Compound	Theory	Remark	Result	observed
In0.6875Ga0.3125As/In0.1875Al0.8125As0.875Sb0.125 on In0.75Al0.25As(001)	HSE06 + spin-orbit coupling	-	conduction-band edge of In0.1875Al0.8125As0.875Sb0.125 above that of In0.6875Ga0.3125As 0.951 eV; valence-band edge of In0.6875Ga0.3125As above that of In0.1875Al0.8125As0.875Sb0.125 0.155 eV; calculated E_g(In0.6875Ga0.3125As) 0.405 eV; calculated E_g(In0.1875Al0.8125As0.875Sb0.125) 1.51 eV	-
junction between ZnTe and InxAl1−xP (x = 0.875), strained to InAs0.3125P0.6875 (110)	HSE06 + spin-orbit coupling	this method failed a lab check: barrier for electrons	conduction-band edge of In0.875Al0.125P above that of ZnTe -1.13 eV	-
junction between Ge1−xSnx (x = 0.125) and Si, strained to Si0.25Ge0.75 (110)	HSE06 + spin-orbit coupling	-	conduction-band edge of Si above that of Ge0.875Sn0.125 -0.191 eV; valence-band edge of Ge0.875Sn0.125 above that of Si 0.958 eV; calculated E_g(Ge0.875Sn0.125) 0.142 eV; calculated E_g(Si) 0.909 eV	-
junction between GaAs1−xSbx (x = 0.5625) and InxAl1−xAs (x = 0.25), strained to In0.125Ga0.875As (001)	HSE06 + spin-orbit coupling	-	conduction-band edge of In0.25Al0.75As above that of GaAs0.4375Sb0.5625 0.0520 eV; valence-band edge of GaAs0.4375Sb0.5625 above that of In0.25Al0.75As 1.03 eV; calculated E_g(GaAs0.4375Sb0.5625) 0.791 eV; calculated E_g(In0.25Al0.75As) 1.88 eV	-
junction between AlxGa1−xN (x = 0.875) and AlN, strained to AlN (0001)	HSE06 + spin-orbit coupling	-	conduction-band edge of AlN above that of Al0.875Ga0.125N 0.272 eV; calculated E_g(Al0.875Ga0.125N) 5.33 eV; calculated E_g(AlN) 5.64 eV	-
In0.3125Ga0.6875As0.125Sb0.875/In0.5Al0.5As0.4375Sb0.5625 on GaSb(001)	HSE06 + spin-orbit coupling	-	conduction-band edge of In0.5Al0.5As0.4375Sb0.5625 above that of In0.3125Ga0.6875As0.125Sb0.875 0.238 eV; valence-band edge of In0.3125Ga0.6875As0.125Sb0.875 above that of In0.5Al0.5As0.4375Sb0.5625 0.432 eV; calculated E_g(In0.3125Ga0.6875As0.125Sb0.875) 0.333 eV; calculated E_g(In0.5Al0.5As0.4375Sb0.5625) 1.00 eV	-
junction between In0.5Ga0.5As0.9375P0.0625 and In0.625Al0.375As0.75P0.25, strained to InP (001)	HSE06 + spin-orbit coupling	-	conduction-band edge of In0.625Al0.375As0.75P0.25 above that of In0.5Ga0.5As0.9375P0.0625 0.423 eV; valence-band edge of In0.5Ga0.5As0.9375P0.0625 above that of In0.625Al0.375As0.75P0.25 0.249 eV; calculated E_g(In0.5Ga0.5As0.9375P0.0625) 0.698 eV; calculated E_g(In0.625Al0.375As0.75P0.25) 1.37 eV	-
junction between GaN and In0.125Al0.375Ga0.5N, strained to GaN (0001)	HSE06 + spin-orbit coupling	-	conduction-band edge of In0.125Al0.375Ga0.5N above that of GaN 0.0367 eV	-
junction between Ge and Al0.75Ga0.25As0.375P0.625, strained to GaAs (110)	HSE06 + spin-orbit coupling	this method failed a lab check: barrier for electrons	conduction-band edge of Al0.75Ga0.25As0.375P0.625 above that of Ge -0.00923 eV	-
junction between In0.25Ga0.75As0.6875Sb0.3125 and GaAs1−xSbx (x = 0.5625), strained to InP (001)	HSE06 + spin-orbit coupling	-	conduction-band edge of GaAs0.4375Sb0.5625 above that of In0.25Ga0.75As0.6875Sb0.3125 0.267 eV; valence-band edge of In0.25Ga0.75As0.6875Sb0.3125 above that of GaAs0.4375Sb0.5625 -0.124 eV; calculated E_g(In0.25Ga0.75As0.6875Sb0.3125) 0.550 eV; calculated E_g(GaAs0.4375Sb0.5625) 0.693 eV	-
Si0.0625Ge0.9375/Si0.78125Ge0.21875 on Si(001)	HSE06 + spin-orbit coupling	-	conduction-band edge of Si0.78125Ge0.21875 above that of Si0.0625Ge0.9375 -0.297 eV; valence-band edge of Si0.0625Ge0.9375 above that of Si0.78125Ge0.21875 0.754 eV; calculated E_g(Si0.0625Ge0.9375) 0.498 eV; calculated E_g(Si0.78125Ge0.21875) 0.956 eV	-
junction between GaN and AlN, strained to Al0.3125Ga0.6875N (10−10)	HSE06 + spin-orbit coupling	-	conduction-band edge of AlN above that of GaN 1.16 eV; calculated E_g(GaN) 3.33 eV; calculated E_g(AlN) 5.32 eV	the interface of AlN with GaN: conduction band offset = 2 eV (AlN's edge is the higher)
junction between GaAs1−xSbx (x = 0.6875) and AlAs, strained to In0.235Ga0.765As (001)	HSE06 + spin-orbit coupling	-	conduction-band edge of AlAs above that of GaAs0.3125Sb0.6875 -0.162 eV; valence-band edge of GaAs0.3125Sb0.6875 above that of AlAs 1.29 eV; calculated E_g(GaAs0.3125Sb0.6875) 0.730 eV; calculated E_g(AlAs) 1.85 eV	-
junction between Al0.9375Ga0.0625P0.75Sb0.25 and GaAs1−xPx (x = 0.875), strained to GaP (110)	HSE06 + spin-orbit coupling	-	conduction-band edge of GaAs0.125P0.875 above that of Al0.9375Ga0.0625P0.75Sb0.25 0.880 eV; valence-band edge of Al0.9375Ga0.0625P0.75Sb0.25 above that of GaAs0.125P0.875 0.284 eV; calculated E_g(Al0.9375Ga0.0625P0.75Sb0.25) 0.921 eV; calculated E_g(GaAs0.125P0.875) 2.09 eV	-
junction between Si and Si0.6875Ge0.25Sn0.0625, strained to Si0.75Ge0.25 (001)	HSE06 + spin-orbit coupling	-	conduction-band edge of Si0.6875Ge0.25Sn0.0625 above that of Si 0.219 eV; valence-band edge of Si above that of Si0.6875Ge0.25Sn0.0625 -0.362 eV; calculated E_g(Si) 0.961 eV; calculated E_g(Si0.6875Ge0.25Sn0.0625) 0.819 eV	-
junction between InxAl1−xP (x = 0.4375) and ZnxCd1−xS (x = 0.4375), strained to Ge (110)	HSE06 + spin-orbit coupling	this method failed a lab check: barrier for electrons	conduction-band edge of Zn0.4375Cd0.5625S above that of In0.4375Al0.5625P -0.479 eV	-
junction between Si1−xGex (x = 0.78125) and Si, strained to Si0.5Ge0.5 (001)	HSE06 + spin-orbit coupling	-	conduction-band edge of Si above that of Si0.21875Ge0.78125 -0.599 eV; valence-band edge of Si0.21875Ge0.78125 above that of Si 0.560 eV; calculated E_g(Si0.21875Ge0.78125) 0.832 eV; calculated E_g(Si) 0.793 eV	-
junction between GaAs1−xSbx (x = 0.625) and InxAl1−xAs (x = 0.125), strained to In0.1875Ga0.8125As (001)	HSE06 + spin-orbit coupling	-	conduction-band edge of In0.125Al0.875As above that of GaAs0.375Sb0.625 0.0164 eV; valence-band edge of GaAs0.375Sb0.625 above that of In0.125Al0.875As 1.18 eV; calculated E_g(GaAs0.375Sb0.625) 0.725 eV; calculated E_g(In0.125Al0.875As) 1.92 eV	-
junction between In0.25Ga0.75As0.1875Sb0.8125 and AlAs1−xSbx (x = 0.5), strained to In0.625Al0.375As (001)	HSE06 + spin-orbit coupling	-	conduction-band edge of AlAs0.5Sb0.5 above that of In0.25Ga0.75As0.1875Sb0.8125 0.309 eV; valence-band edge of In0.25Ga0.75As0.1875Sb0.8125 above that of AlAs0.5Sb0.5 0.836 eV; calculated E_g(In0.25Ga0.75As0.1875Sb0.8125) 0.405 eV; calculated E_g(AlAs0.5Sb0.5) 1.55 eV	-
junction between InxGa1−xAs (x = 0.9375) and InxAl1−xAs (x = 0.75), strained to In0.875Al0.125As (001)	HSE06 + spin-orbit coupling	-	conduction-band edge of In0.75Al0.25As above that of In0.9375Ga0.0625As 0.327 eV; valence-band edge of In0.9375Ga0.0625As above that of In0.75Al0.25As 0.117 eV; calculated E_g(In0.9375Ga0.0625As) 0.322 eV; calculated E_g(In0.75Al0.25As) 0.766 eV	-
junction between ZnxCd1−xSe (x = 0.3125) and CdxMg1−xSe (x = 0.25), strained to InP (001)	HSE06 + spin-orbit coupling	-	conduction-band edge of Cd0.25Mg0.75Se above that of Zn0.3125Cd0.6875Se 0.713 eV; valence-band edge of Zn0.3125Cd0.6875Se above that of Cd0.25Mg0.75Se 0.585 eV; calculated E_g(Zn0.3125Cd0.6875Se) 1.56 eV; calculated E_g(Cd0.25Mg0.75Se) 2.85 eV	-
junction between InxGa1−xAs (x = 0.875) and In0.3125Al0.625Ga0.0625As0.5Sb0.5, strained to In0.375Al0.625As (001)	HSE06 + spin-orbit coupling	-	conduction-band edge of In0.3125Al0.625Ga0.0625As0.5Sb0.5 above that of In0.875Ga0.125As 1.10 eV; valence-band edge of In0.875Ga0.125As above that of In0.3125Al0.625Ga0.0625As0.5Sb0.5 -0.177 eV; calculated E_g(In0.875Ga0.125As) 0.376 eV; calculated E_g(In0.3125Al0.625Ga0.0625As0.5Sb0.5) 1.29 eV	-
InP/CdS on InP(110)	HSE06 + spin-orbit coupling	this method failed a lab check: barrier for electrons	conduction-band edge of CdS above that of InP -0.207 eV	the interface of CdS with InP: conduction band offset = 0.56 eV (InP's edge is the higher)
junction between InxAl1−xAs (x = 0.625) and GaAs1−xSbx (x = 0.9375), strained to InP (001)	HSE06 + spin-orbit coupling	-	conduction-band edge of GaAs0.0625Sb0.9375 above that of In0.625Al0.375As 0.497 eV; valence-band edge of In0.625Al0.375As above that of GaAs0.0625Sb0.9375 -0.957 eV; calculated E_g(In0.625Al0.375As) 1.15 eV; calculated E_g(GaAs0.0625Sb0.9375) 0.688 eV	-